{"formula": "CsMgIrF6", "sg": "Imma, #74", "case": "gap: HSE06, wavelength: 589, thickness: 500", "xc": "r2SCAN with independent particles and HSE06's gap, where absorption reaches 1 per μm", "remark": "by direct transitions alone, 0.24 eV above the indirect gap", "photon energy at which absorption reaches 1 per μm [eV]": 4.01}
{"formula": "(POCl3)(Cl2)", "sg": "Pc, #7", "case": "gap: HSE06, wavelength: 589, thickness: 500", "xc": "r2SCAN+D4 with independent particles and HSE06's gap, where absorption reaches 1 per μm", "photon energy at which absorption reaches 1 per μm [eV]": 4.69}
{"formula": "MgS2O7 (magnesium pyrosulfate)", "sg": "P21, #4", "case": "gap: G0W0, wavelength: 589, thickness: 500", "xc": "r2SCAN with independent particles and G0W0's gap, where absorption reaches 1 per μm", "remark": "0.82 eV above the gap", "photon energy at which absorption reaches 1 per μm [eV]": 10.92}
{"formula": "Nb2I5Br3", "sg": "P1, #1", "case": "gap: HSE06, wavelength: 589, thickness: 500", "xc": "r2SCAN+D4 with independent particles and HSE06's gap, where absorption reaches 1 per μm", "photon energy at which absorption reaches 1 per μm [eV]": 1.53}
{"formula": "PdCl3 (palladium trichloride)", "sg": "C2/c, #15", "case": "gap: HSE06, wavelength: 589, thickness: 500", "xc": "r2SCAN+rVV10 with independent particles and HSE06's gap, where absorption reaches 1 per μm", "remark": "by direct transitions alone, 0.19 eV above the indirect gap", "photon energy at which absorption reaches 1 per μm [eV]": 1.47}
{"formula": "GaPO4 (gallium orthophosphate)", "sg": "C2, #5", "case": "gap: HSE06, wavelength: 589, thickness: 500", "xc": "r2SCAN with independent particles and HSE06's gap, where absorption reaches 1 per μm", "photon energy at which absorption reaches 1 per μm [eV]": 7.49}
{"formula": "Pa2O4S", "sg": "R-3m, #166", "case": "gap: HSE06, wavelength: 589, thickness: 500", "xc": "r2SCAN with independent particles and HSE06's gap, where absorption reaches 1 per μm", "remark": "by direct transitions alone, 0.19 eV above the indirect gap", "photon energy at which absorption reaches 1 per μm [eV]": 2.56}
{"formula": "CsBi2CuS4", "sg": "Cmc21, #36", "case": "gap: HSE06, wavelength: 589, thickness: 500", "xc": "r2SCAN+rVV10 with independent particles and HSE06's gap, where absorption reaches 1 per μm", "photon energy at which absorption reaches 1 per μm [eV]": 1.33}
{"formula": "EuSO4 (europium(II) sulfate)", "sg": "I41/a, #88", "case": "gap: HSE06, wavelength: 589, thickness: 500", "xc": "r2SCAN+rVV10 with independent particles and HSE06's gap, where absorption reaches 1 per μm", "photon energy at which absorption reaches 1 per μm [eV]": 4.41}
{"formula": "zinc-blende cobalt monoxide", "case": "gap: HSE06, wavelength: 589, thickness: 500", "xc": "r2SCAN+U with independent particles and HSE06's gap, where absorption reaches 1 per μm", "remark": "by direct transitions alone, 0.92 eV above the indirect gap", "photon energy at which absorption reaches 1 per μm [eV]": 3.28}
{"formula": "MoO3 (molybdic oxide)", "sg": "Pm, #6", "case": "gap: HSE06, wavelength: 589, thickness: 500", "xc": "r2SCAN+rVV10 with independent particles and HSE06's gap, where absorption reaches 1 per μm", "remark": "by direct transitions alone, 2.12 eV above the indirect gap", "photon energy at which absorption reaches 1 per μm [eV]": 3.47}
{"formula": "K2Cu2TiSe4", "sg": "P222, #16", "case": "gap: HSE06, wavelength: 589, thickness: 500", "xc": "r2SCAN with independent particles and HSE06's gap, where absorption reaches 1 per μm", "remark": "by direct transitions alone, 0.48 eV above the indirect gap", "photon energy at which absorption reaches 1 per μm [eV]": 2.23}
{"formula": "KZnP", "sg": "P63/mmc, #194", "case": "gap: HSE06, wavelength: 589, thickness: 500", "xc": "r2SCAN with independent particles and HSE06's gap, where absorption reaches 1 per μm", "photon energy at which absorption reaches 1 per μm [eV]": 1.72}
{"formula": "LiCaC2N", "sg": "Cm, #8", "case": "gap: HSE06, wavelength: 589, thickness: 500", "xc": "r2SCAN with independent particles and HSE06's gap, where absorption reaches 1 per μm", "remark": "by direct transitions alone, 0.30 eV above the indirect gap", "photon energy at which absorption reaches 1 per μm [eV]": 3.52}
{"formula": "rock-salt barium monoxide", "sg": "Fm-3m, #225", "case": "gap: G0W0, wavelength: 589, thickness: 500", "xc": "r2SCAN with independent particles and G0W0's gap, where absorption reaches 1 per μm", "photon energy at which absorption reaches 1 per μm [eV]": 4.08}
{"formula": "LiAlS2 (lithium aluminum disulfide)", "sg": "Pmc21, #26", "case": "gap: HSE06, wavelength: 589, thickness: 500", "xc": "r2SCAN+rVV10 with independent particles and HSE06's gap, where absorption reaches 1 per μm", "remark": "by direct transitions alone, 0.45 eV above the indirect gap", "photon energy at which absorption reaches 1 per μm [eV]": 4.88}
{"formula": "double perovskite K2NaAlH6", "case": "gap: HSE06, wavelength: 589, thickness: 500", "xc": "r2SCAN with independent particles and HSE06's gap, where absorption reaches 1 per μm", "remark": "by direct transitions alone, 1.71 eV above the indirect gap", "photon energy at which absorption reaches 1 per μm [eV]": 5.21}
{"formula": "PrLuO3", "sg": "Cmcm, #63", "case": "gap: HSE06, wavelength: 589, thickness: 500", "xc": "PBE with independent particles and HSE06's gap, where absorption reaches 1 per μm", "remark": "by direct transitions alone, 0.84 eV above the indirect gap", "photon energy at which absorption reaches 1 per μm [eV]": 4.28}
{"formula": "SnTa2O6", "sg": "C2/c, #15", "case": "gap: G0W0, wavelength: 589, thickness: 500", "xc": "r2SCAN+rVV10 with independent particles and G0W0's gap, where absorption reaches 1 per μm", "remark": "by direct transitions alone, 0.10 eV above the indirect gap", "photon energy at which absorption reaches 1 per μm [eV]": 3.81}
{"formula": "Pd5Cl14", "sg": "C2/m, #12", "case": "gap: HSE06, wavelength: 589, thickness: 500", "xc": "r2SCAN+rVV10 with independent particles and HSE06's gap, where absorption reaches 1 per μm", "remark": "by direct transitions alone, 0.03 eV above the indirect gap", "photon energy at which absorption reaches 1 per μm [eV]": 1.08}
{"formula": "Cs3PO3S", "sg": "P21/m", "case": "gap: HSE06, wavelength: 589, thickness: 500", "xc": "r2SCAN with independent particles and HSE06's gap, where absorption reaches 1 per μm", "photon energy at which absorption reaches 1 per μm [eV]": 5.28}
{"formula": "TiSbI3Cl4", "sg": "P63mc, #186", "case": "gap: HSE06, wavelength: 589, thickness: 500", "xc": "r2SCAN+D4 with independent particles and HSE06's gap, where absorption reaches 1 per μm", "remark": "by direct transitions alone, 0.03 eV above the indirect gap", "photon energy at which absorption reaches 1 per μm [eV]": 2.40}